First-principles data

Crystal & Symmetry & Case & Method & Remark & Result \\
\hline
NiMn₂Se₄ & Fd-3m & - & DFT (LDA) & doubtful & net magnetic moment 0.8 μB per atom \\
Pb2HgSn2Te5 & P4mm & +2% biaxial strain in the (001) plane & DFT (LDA) & doubtful: the k-mesh, or the interpolation on it, may be too coarse & density of states within about 0.2 eV of the Fermi level 0.369 states/eV per atom \\
Mn₂AsBr & P3m1 & - & rVV10 & - & density 4.672 g/cm³; mean distance to the nearest neighbour 2.488 Å; lattice constant a 4.004 Å; lattice constant c 6.775 Å; mean distance from the As site to its 4 nearest neighbours 2.463 Å \\
Nb2Mo2Se5S & Pm & +2.4% biaxial strain in the (001) plane & DFT (PBE) & - & longest distance from Se to its first shell of neighbours 3.294 Å; strain normal to the (001) plane -0.549 % \\
Zr₂MoRu₃Si₃ & Amm2 & (001) biaxial strain, ε = -0.75% & DFT (PBEsol) & - & volume 15 Å³ per atom \\
Li₂F & P-3m1 & - & DFT (PBEsol) & - & elastic constant C33 102.5 GPa; elastic constant C44 7.04 GPa; Poisson's ratio (Hill average) 0.260 \\
Sc₄In₃N₇ & R-3m & 14% unlike-species pairs, R-3m ordering & vdW-DF & - & volume 13 Å³ per atom \\
RbSn₂P₃O₁₂ & R-3 & - & DFT (LDA) & - & computed band gap 3.5 eV \\
LuSc₃Ga₂Al₂O₁₂ & R3 & - & SevenNet-0 (machine-learned potential) & - & lowest optical phonon at the zone centre (negative if imaginary) 114.2 cm⁻¹ \\
SrCaTa₂O₆ & P4/mmm & at 8 GPa & DFT (PBEsol) & - & computed band gap 0.0 eV \\
ordered Sc₀.₅Al₀.₅N & Pna2₁ & - & DFT (r2SCAN) & - & static dielectric constant 12 \\
Ba₂HgZnO₄ & P4/mmm & (001) biaxial strain, ε = -2% & DFT (PBE) & - & lattice constant a 3.968 Å; lattice constant c 9.538 Å; density 6.686 g/cm³; mean distance to the nearest neighbour 2.180 Å; shortest distance from Hg to its first shell of neighbours 2.015 Å; longest distance from Hg to its first shell of neighbours 2.015 Å \\